Calculated properties

[PET-MAD-S 1.6 (machine-learned potential)] stannite Ag₂ZnSnS₄: mean atomic volume = 22.9 Å³/atom
[HSE12] CaPd₂AsP₃ (Imm2, #44): mean atomic volume = 19.7 Å³/atom
[SCAN+rVV10] SnWMoS₆ (Cm, #8), under uniaxial strain of -1% in the [010] direction: mean atomic volume = 19.6 Å³/atom
[hybrid DFT (HSE06)] ordered Si₀.₂₅Ge₀.₇₅ (I4̄2d, #122): mean atomic volume = 22.1 Å³/atom